DFT results

IrPS (Pmn21) was studied in DFT-r2SCAN, where its calculated VBM–CBM gap equals 1.42 eV.